Computed values

Compound; Case; Method; Remark; Local s spin magnetization inside the PAW sphere [electrons]; Atomic p spin population (PAW sphere) [electrons]; on-site d spin population (PAW sphere) [electrons]
amorphous InGaZnO4 (cooled at 3 K/ps); "In atom (neighbours O at 2.12, 2.12, 2.13, 2.19, 2.49 and 2.52 Å; nearest metal Zn at 3.00 Å; 4.62 Å from the defect) at an O vacancy (charge +1; the missing O was bonded to 2 In and 1 Ga; nearest metals In at 2.0 Å, Ga at 2.0 Å, In at 2.1 Å, Ga at 3.3 Å and Zn at 3.5 Å)"; LAK on r2SCAN geometries; "a learned potential made the glass; it may ionize in a larger cell; this form is never the stable one in HSE06"; 0.003; 0.001; 0.001